Within PBE+U, TmGd2Ru (#62) is found to have a volume of 27.0 Å³ per atom.

Within Stillinger-Weber (force field), Cd2HgS3 (P3m1) (+1% biaxial strain in the (0001) plane) is found to have a volume of 25.3 Å³ per atom.

LaYCo4Au4As4 (#6) was studied in PBE, where its magnetic moment equals 0.10 μB per atom.

Sr2NF (R-3m) was studied in optB88-vdW, where its elastic constant C33 equals 93.09 GPa, its elastic constant C44 equals 35.59 GPa, its Poisson's ratio (Hill average) equals 0.235, its longitudinal speed of sound in a polycrystal equals 5.058 km/s, its transverse speed of sound in a polycrystal equals 2.978 km/s and its elastic Debye temperature equals 368.8 K.